Q: What does r²SCAN give for LiSr2ReN4 (space group P21/m)?
A: The frequency of the highest polar LO mode is 980 cm-1.

Task: estimate the r2SCAN and HSE06 result for Lu2Cu(SO4)2(TeO3)2 (space group P-1).
Answer: frequency of the highest polar LO mode 1235 cm-1

Q: What does r²SCAN give for Sm3(BO3)S3 (space group P-1)?
A: The frequency of the highest polar LO mode is 1339 cm-1.

Q: What does r²SCAN give for C54 RuAl2?
A: The frequency of the highest polar LO mode is 423 cm-1.

Task: estimate the r²SCAN result for SrAl2Ge2O8 (space group P-3).
Answer: frequency of the highest polar LO mode 1148 cm-1

Q: What does r2SCAN and r2SCAN+rVV10 give for Al4SbAs3 (space group P-43m)?
A: The frequency of the highest polar LO mode is 381 cm-1.

Task: estimate the r²SCAN result for Sr2SnS3F2 (space group Pnma).
Answer: frequency of the highest polar LO mode 427 cm-1

Q: What does r²SCAN give for Mg2ZnMoN4 (space group I-42m)?
A: The frequency of the highest polar LO mode is 835 cm-1.

Task: estimate the r2SCAN and r2SCAN+rVV10 result for BiInTe3 (space group P21/m).
Answer: frequency of the highest polar LO mode 203 cm-1

Task: estimate the r²SCAN result for IrSbS (space group Pca21).
Answer: frequency of the highest polar LO mode 365 cm-1

Task: estimate the r2SCAN+U+rVV10 and HSE06 result for Bi2FeO(SeO3)2Cl3 (space group P21/m).
Answer: frequency of the highest polar LO mode 847 cm-1

Task: estimate the r2SCAN+U and HSE06 result for NaUO3 (space group Pnma).
Answer: frequency of the highest polar LO mode 738 cm-1